Calculated properties

When Ni₄SrO₈ (space group R3̄m) is calculated with r2SCAN, the V/N is 12.7 Å^3/atom.
When ordered Cd₀.₅Hg₀.₅S (space group P3m1) is calculated with LDA, the V/N is 24.2 Å^3/atom.
When GdTeF (space group P4/nmm) is calculated with r2SCAN, the V/N is 21.3 Å^3/atom.
We ran GFN1-xTB (tight binding) on Al5P4As (space group Imm2) (at 8 GPa) and found that its V/N is 19.6 Å^3/atom.